DFT results

Y2O3 bulk in Ia-3, etch reaction 1/2 Y2O3(s) + 3 H(Me2amd)(g) → Y(Me2amd)3(g) + 1.5 H2O(g) (Me2amd = N,N'-dimethylacetamidinate) / RPBE//r2SCAN+rVV10 (remark: only r2SCAN+rVV10 has a lab check's verdict) / overall reaction energy per atom removed: 1.67 eV
fluorinated alpha-Al2O3(0001), 10.2 F/nm², reaction Al* + 3 F* + 2 C2H6(g) → Al vacancy + AlF(C2H5)2(g) + 2 HF(g) at a top Al atom (originally bonded to 3 F and 3 O), in a rebuilt form of the surface, 1.37 nm² cell / r2SCAN+rVV10 (remark: this method missed its lab check on which materials etch; the starting site has a lower form; the surface has many rebuilt forms, and lower ones may exist) / overall reaction energy per atom removed: 8.74 eV